With vdW-DF2, we obtain for HexSH adsorbed on Mo(110), with half a layer of O in threefold hollows (2×1) (coverage 0.89 per nm², intact) (remark: at best metastable, as a reacted form is lower in r2SCAN+rVV10) a minimum S-Mo distance between adsorbate S and surface Mo of 2.75 Å.